We ran r2SCAN meta-GGA on ZnCd$_3$S$_4$ (I$\bar{4}$2m, no. 121) and found that its heat of formation is -0.85 eV/atom.
When a (001)-oriented AsPO$_5$ surface (P2$_1$2$_1$2$_1$, no. 19) is calculated with r2SCAN meta-GGA, the surface formation energy is 0.82 J m⁻².
When NiMnSi$_2$ (P2$_1$, no. 4) is calculated with r2SCAN meta-GGA, the atomic volume is 11.3 Å³/atom.
We ran r2SCAN meta-GGA on Li2Ti4O9 (P-3c1) and found that its B$_0$ is 141 GPa.
We ran r2SCAN+rVV10 on Sn$_2$Ba$_3$ (I4/mmm, no. 139) and found that its atomic volume is 42.2 Å³/atom.
We ran HSE06 hybrid DFT on CrInCl$_6$ (C2, no. 5) and found that its theoretical bandgap energy is 4.28 eV.
We ran r2SCAN+rVV10 on AlGeTe3 (P-31m) and found that its volumetric mass density is 5.37 g/cm3, its energy above the convex hull of competing phases is -2 meV atom⁻¹ and its cohesive energy of the solid is 3.36 eV/atom.
We ran r2SCAN meta-GGA on CrAlMgS$_4$ (Pnma, no. 62) and found that its shear modulus is 39 GPa and its Young modulus is 98 GPa.
When NbLa$_2$KO$_6$ (C2/m, no. 12) is calculated with HSE06 hybrid DFT, the a-axis lattice thermal conductivity at 300 K (BTE, HSE06) is 3.41 W/mK, the lattice thermal conductivity along the b axis at 300 K from the Boltzmann transport equation with HSE06 is 4.08 W/mK, the phonon thermal conductivity along c at 300 K from Boltzmann transport calculations with the HSE06 hybrid functional is 2.63 W/mK, the Λ at κ$_{cum}$/κ$_L$ = 0.5 (HSE06 phonon BTE, 300 K) is 27.4 nm, the average isotopically pure lattice thermal conductivity at 300 K (BTE, HSE06) is 3.35 W/mK and the relative weight of the four-phonon channel in the scattering of phonons that carry heat, from HSE06-based Boltzmann transport at 300 K is 4.5 %.
When W$_3$Nb (Fm$\bar{3}$m, no. 225) is calculated with r2SCAN+rVV10, the volumetric mass density is 16.53 g/cm3, the energy above the convex hull of competing phases is -7 meV atom⁻¹, the cohesive energy of the solid is 8.05 eV/atom and the DOS(E$_F$) is 0.42 per eV per atom.
When ZrLaO$_2$N (Pnma, no. 62) is calculated with r2SCAN meta-GGA, the B$_0$ is 182 GPa.
When Bi$_2$RhLa (P4/nmm, no. 129) is calculated with r2SCAN+rVV10, the volumetric mass density is 10.34 g/cm3, the energy above the convex hull of competing phases is 21 meV atom⁻¹, the cohesive energy of the solid is 4.52 eV/atom and the DOS(E$_F$) is 0.57 per eV per atom.